First-principles data

carbon (Fd-3m, cubic), Ni(C) defect, +1 charge state with 1 unpaired e⁻
functional: r2SCAN + T-matrix
remark: not checked against measurements; leaves out scattering by the defect's spin or reorientation; rough, as its spin state depends on the k-points; rough, as a distortion around the defect is nearly unstable
frequency of the lowest phonon-scattering resonance, sharp or broad, determined from scattering phase shifts: 2.8 THz

hydroxylated m-HfO2(-111) with 2.3 terminal OH, 2.3 bridging OH and 2.3 H2O per nm², surface Hf atom (bonded to 6 O, and to C of the adsorbate; 2.0 Å below the adsorbate-free surface's top heavy atom) beside intact adsorbed hexafluoroacetylacetone (enol), adsorbate coverage of 0.76 per nm²
functional: HSE06 ΔSCF on r2SCAN+rVV10 geometries
remark: its lab check passed, but had no case like this; at best metastable, as a reacted form is lower; a bond of the surface opens; less sure for a transition metal in a compound
EB(Hf 4f7/2) − EB(substrate Hf 4f7/2): 0.11 eV

CH3CH2I* → C2H5* + I* on Mo(110) already carrying 3.6 × 10¹⁴ PF3/cm², simulation cell of 1.12 nm² in the surface plane
functional: harmonic transition-state theory on optB88-vdW//rev-vdW-DF2
remark: the same calculation in rev-vdW-DF2 missed its lab check on clean surfaces' barriers; further bonds break past the saddle
log10 kf(200 °C) in s⁻¹: 12.0
log10 kf(300 °C) in s⁻¹: 12.1
log10 kf(400 °C) in s⁻¹: 12.2
log10 of the reverse rate constant in s⁻¹ at 300 °C, per site at unit coverages: -4.1

rutile GeO2 (P42/mnm) with W at 2.08% of the Ge positions and a dopant density of 7.5 × 10²⁰ /cm³, neutral-dopant supercell, cell held at the pristine r2SCAN lattice, point symmetry mmm at the site, spin-orbit coupling omitted
functional: DFT (r2SCAN)
remark: the same calculation in HSE06 missed its lab check; another form is close in energy, and other methods may prefer it; dopant states pin the Fermi level, so the carrier count is an estimate
Burstein–Moss shift of the undoped host at the same electron concentration in the rigid-band approximation: 0.286 eV
m*_opt (undoped host, rigid bands, same electron concentration): 0.299 m0
unscreened free-carrier plasma energy from rigid filling of the undoped host's conduction bands to the same electron concentration: 0.615 eV